First-principles data

[DFT (PBEsol)] antifluorite K₂O in Fm3̄m: shear modulus (Hill average) = 14.19 GPa, Young's modulus (Hill average) = 36.98 GPa, elastic constant C11 = 67.50 GPa, elastic constant C12 = 13.07 GPa, elastic constant C44 = 8.89 GPa